Calculated properties

H-covered diamond(001)-2×1, neutral Al atom on C's site, 1.01 nm² cell
functional: rev-vdW-DF2//r2SCAN+rVV10
remark: r2SCAN+rVV10 missed its lab check
segregation energy from the ninth atomic layer to the second atomic layer (negative if favourable): -3.31 eV
segregation energy from the ninth atomic layer to the third atomic layer (between the dimer rows) (negative if favourable): -2.35 eV
segregation energy from the ninth atomic layer to the fourth atomic layer (between the dimer rows) (negative if favourable): -1.36 eV
segregation energy from the ninth atomic layer to the fourth atomic layer (under a dimer row) (negative if favourable): 0.99 eV
segregation energy from the ninth atomic layer to the sixth atomic layer (negative if favourable): -0.03 eV
segregation energy from the ninth atomic layer to the top atomic layer, with that site's H gone to the gas as ½ H2 (negative if favourable): -3.92 eV